Calculated properties

With DFT-HSE06, we obtain for HfTiMoPt (space group P4mm, tetragonal) a formation enthalpy of -0.7 eV atom⁻¹.
Calculations on Ag4In (space group I4/m, tetragonal) with r2SCAN+D4 yield a formation enthalpy of 0.0 eV atom⁻¹.
With DFT (LDA), we obtain for SnZr3SeTe7 (space group Pm, monoclinic) (remark: doubtful: it includes the strain energy of another functional's geometry) a formation enthalpy of -0.7 eV atom⁻¹.
With r2SCAN+SOC, we obtain for Sc3Zn2Ga (space group P4/mmm, tetragonal) a formation enthalpy of -0.5 eV atom⁻¹.